crystal	symmetry	case	method	calculated band gap [eV]	lab value
rutile ruthenium(IV) oxide	-	uniaxial ε_[110] = +2.25%, ε⊥ = 0	LDA	0.00	unstrained RuO2 (rutile, P42/mnm): band gap 0 eV (metallic, no gap)
BeZnSeTe	P3m1	-0.5% biaxial strain in the (0001) plane	optB86b-vdW+U	1.45	-